host Al-O bond close to the interface of an amorphous HfO2 film on amorphous Al2O3, 1.3 Å into the amorphous Al2O3 from interface 1, total charge 0, reaction: Al-O + H2 → Al-H + H-O by HISS (remark: one path at one site in one model; the bonds that change differ from those named; not checked against measurements) → forward barrier height 1.37 eV, backward barrier 0.60 eV, energy of the final state relative to the initial state 0.76 eV